Computed values

B2 iron monosilicide, tin on the silicon site (Sn$_{Si}$), site fraction 1/16 by r2SCAN -> a-axis lattice constant 2.755 Å, average of the 8 shortest interatomic distances from the doping site 2.464 Å, relative change in volume per atom 3.072 %
Zn$_3$Cu$_2$PtHf$_3$ (P$\bar{6}$2m), (10$\bar{1}$0)-oriented surface, film thickness 5.9 Å by PBEsol -> calculated E$_g$ 0.0 eV